We ran r²SCAN on VRh (#65) (biaxially strained by -1% in the (001) plane) and found that its distance from rhodium to the furthest atom in its first coordination sphere is 2.875 Å and its strain perpendicular to the (001) plane is 0.795 %.
When BaSrRhH5 (#44) (+1.2% [100] uniaxial strain) is calculated with HSE06, the distance from rhodium to the furthest atom in its first coordination sphere is 1.806 Å and the mean transverse normal strain is -0.306 %.
When TaRh2 (#65) (biaxially strained by +0.75% in the (100) plane) is calculated with r²SCAN, the distance from rhodium to the furthest atom in its first coordination sphere is 2.898 Å and the strain perpendicular to the (100) plane is -0.818 %.